DFT results

Crystal  Symmetry  Functional  a-axis lattice constant [angstrom]  b [angstrom]  Unit-cell parameter c [angstrom]
Al6NiCo3Ru2  Pmmm, #47  DFT-r2SCAN  2.923  5.770  8.593